Relaxed structures from a DFT study of interstitial Ag in GaN (P63mc)

They can include metastable forms, forms that only their symmetry keeps from distorting, and reference structures, such as a clean host or a free molecule. Many lattices were held, and may come from another functional. Learned potentials proposed many of the starting structures, and made any amorphous part.

A supercell with the defect (1 Ag, 78 Ga and 78 N atoms, charge +1), relaxed in r2SCAN:
157
Lattice="11.1438 -2.7574 5.1846 -1.592 -8.2721 10.3692 6.3679 -5.5148 -10.3692" pbc="T T T"
N 7.976 -6.431 -8.421
Ga 6.405 -7.348 -7.765
N 12.739 -7.356 -5.797
N 6.377 -7.348 -5.819
N 9.541 -7.345 -5.831
N 4.768 -4.603 -5.829
Ga 6.364 -9.191 -5.192
Ga 4.788 -6.432 -5.179
Ga 7.956 -6.425 -5.181
Ga 11.121 -6.423 -5.219
N 9.498 -9.172 -3.277
N 15.987 -9.168 -3.284
N 11.099 -6.403 -3.27
N 6.35 -9.185 -3.238
N 4.772 -6.437 -3.233
N 7.949 -6.425 -3.231
N 3.186 -3.677 -3.22
N 6.358 -3.681 -3.226
N 12.757 -9.203 -3.133
Ga 14.504 -10.21 -2.756
Ga 11.02 -10.175 -2.746
Ga 12.732 -7.214 -2.738
Ga 4.768 -10.116 -2.597
Ga 7.922 -10.117 -2.617
Ga 6.365 -7.351 -2.59
Ga 9.531 -7.346 -2.612
Ga 15.932 -7.347 -2.599
Ga 4.775 -4.603 -2.575
Ga 7.949 -4.591 -2.587
Ga 12.854 -9.258 -1.023
N 11.082 -10.153 -0.789
N 14.452 -10.181 -0.777
N 12.747 -7.276 -0.782
N 7.918 -10.127 -0.663
N 9.541 -7.346 -0.656
N 6.37 -12.876 -0.644
N 4.769 -10.123 -0.644
N 6.376 -7.352 -0.634
N 4.779 -4.595 -0.62
N 7.957 -4.59 -0.633
N 11.131 -4.554 -0.644
N 3.199 -1.832 -0.631
N 3.252 -7.389 -0.546
Ga 4.787 -11.952 -0.003
Ga 7.953 -11.961 -0.001
Ga 14.332 -11.96 0.002
Ga 11.145 -11.941 -0.005
Ga 3.193 -9.21 0.036
Ga 6.34 -9.191 -0.003
Ga 9.465 -9.205 -0.046
Ga 4.798 -6.429 0.042
Ga 7.95 -6.425 0.004
Ga 11.113 -6.358 -0.04
Ga 14.329 -6.443 0.01
Ga 6.368 -3.671 0.012
Ga 1.603 -0.922 -0.002
Ga 3.22 -3.65 0.066
Ag 11.789 -8.651 0.909
N 14.328 -11.942 1.946
N 6.359 -9.196 1.947
N 1.592 -6.44 1.935
N 9.561 -14.706 1.96
N 7.957 -11.95 1.95
N 4.782 -11.949 1.951
N 11.137 -11.948 1.95
N 3.188 -9.202 1.979
N 9.538 -9.211 1.96
N 4.789 -6.423 1.99
N 7.965 -6.433 1.96
N 11.157 -6.42 1.962
N 3.205 -3.672 2.005
N 6.376 -3.673 1.97
N 9.549 -3.672 1.961
Ga 6.369 -12.868 2.593
Ga 9.546 -12.87 2.587
Ga 12.737 -12.853 2.593
Ga 4.777 -10.115 2.603
Ga 7.937 -10.118 2.599
N 12.764 -9.21 2.64
Ga 3.176 -7.351 2.576
Ga 6.371 -7.364 2.587
Ga 9.55 -7.353 2.606
Ga 1.591 -4.611 2.574
Ga 4.793 -4.592 2.622
Ga 7.963 -4.595 2.598
Ga 11.149 -4.579 2.592
Ga 3.191 -1.829 2.595
Ga 6.374 -1.835 2.598
Ga 14.38 -10.14 2.677
Ga 11.095 -10.205 2.784
Ga 12.795 -7.268 2.788
N 14.338 -15.615 4.522
N 6.362 -12.865 4.545
N 9.544 -12.865 4.54
N 12.733 -12.852 4.543
N 7.945 -10.11 4.55
N 3.175 -7.362 4.533
N 6.369 -7.373 4.533
N 9.569 -7.367 4.549
N 1.58 -4.603 4.532
N 11.155 -4.594 4.537
N 1.592 -10.121 4.564
N 4.769 -10.119 4.553
N 4.784 -4.595 4.588
N 7.968 -4.601 4.569
N 11.082 -10.155 4.693
N 12.748 -7.279 4.698
Ga 12.761 -14.689 5.148
Ga 12.749 -9.201 5.12
Ga 4.772 -6.467 5.147
Ga 7.961 -6.471 5.144
Ga 3.154 -3.667 5.142
Ga 9.583 -3.657 5.14
Ga 4.771 -11.954 5.191
Ga 11.134 -11.989 5.242
Ga 7.951 -11.946 5.185
Ga 3.182 -9.194 5.187
Ga 6.356 -9.205 5.193
Ga 9.518 -9.195 5.235
Ga 1.589 -6.438 5.174
Ga 11.127 -6.412 5.233
Ga 6.379 -3.681 5.183
N 12.776 -14.682 7.095
N 7.944 -11.94 7.138
N 3.184 -9.198 7.139
N 6.359 -9.198 7.144
N 4.767 -6.482 7.094
N 7.969 -6.503 7.089
N 1.592 -6.438 7.13
N 11.147 -11.975 7.178
N 9.54 -9.204 7.174
N 11.128 -6.427 7.173
Ga 12.751 -12.862 7.803
Ga 9.529 -12.841 7.776
Ga 1.6 -10.105 7.783
Ga 4.77 -10.116 7.784
Ga 7.945 -10.11 7.794
Ga 11.155 -10.114 7.766
Ga 0 -7.355 7.773
Ga 3.169 -7.371 7.777
Ga 6.362 -7.366 7.771
Ga 9.561 -7.382 7.8
N 4.778 -10.107 9.737
N 7.951 -10.1 9.743
N 11.146 -10.112 9.726
N 9.551 -7.361 9.741
N 3.187 -7.348 9.73
N 6.366 -7.34 9.724
Ga 7.941 -11.928 10.38
Ga 11.153 -11.939 10.372
Ga 3.192 -9.184 10.375
Ga 6.362 -9.181 10.374
Ga 9.558 -9.197 10.368
N 11.15 -11.949 12.322
N 6.366 -9.179 12.328
N 9.558 -9.193 12.317
Ga 7.963 -10.098 12.945
